| formula | space group | case | functional | remark | Q_eff for basal-plane diffusion via Pt vacancies at 300 °C, E_f + E_m [eV] | effective E_a of diffusion by the divacancy mechanism at 300 °C, basal plane, sum of formation and migration energies [eV] | Q_eff (E_f + E_m) for diffusion via Pt interstitials, ⊥ c, 300 °C [eV] | Q_eff (E_f + E_m) for diffusion via Si interstitials, ⊥ c, 300 °C [eV] |
|---|---|---|---|---|---|---|---|---|
| tetragonal diplatinum silicide (Pt₂Si) | I4/mmm | 0.2 atomic percent excess silicon | RPBE + dilute-defect thermodynamics | the same calculation in r2SCAN missed its lab check on diffusion in compounds | 1.32 | 3.84 | 4.20 | 2.17 |